| Formula | Space group | System | Method | Remark | Result |
|---|---|---|---|---|---|
| rhombohedral Ni$_6$ZnAl$_8$ | #148 | copper substitutional on aluminum (Cu$_{Al}$) (11-fold site), site fraction 1/16 | DFT (PBEsol) | - | DOS near E$_F$ (about ±0.4 eV) 0.386 states/eV per atom |
| rhombohedral InGa$_3$AlN$_5$ | #160 | neutral antisite indium on the gallium sublattice (In$_{Ga}$) (site 3 of 3), 40-atom cell, μ$_i$ = μ$_i$(pure element) | WC | doubtful: it includes the strain energy of another functional's geometry | formation energy 1.55 eV |